Calculated properties

In on Al's site near the interface of amorphous Al2O3 on amorphous InGa3Zn2O8, 5.2 Å into the amorphous Al2O3 from interface 1, at a site bonded to 6 O / r2SCAN meta-GGA (remark: one site in one model; shallow levels aren't counted; a stable charge may be missing) / equilibrium trap charge state with EF at Ev of a-InGa3Zn2O8: 1 e / stable charge state with the Fermi level at the conduction band minimum of a-InGa3Zn2O8: 0.00 e
an O vacancy with added N near the interface of amorphous HfO2 on amorphous InGa3Zn2O8, 1.0 Å into the amorphous HfO2 from interface 1 / r2SCAN meta-GGA (remark: one site in one model; shallow levels aren't counted; the defect moves or rebonds away from this site; includes a wider rearrangement of the stack; a more oxidized form may be more stable) / equilibrium trap charge state with EF at Ev of a-InGa3Zn2O8: 5 e